DFT results

AlGaV2O8 [C2/m] was studied in HLE16, where its theoretical VBM–CBM gap equals 2.8 eV.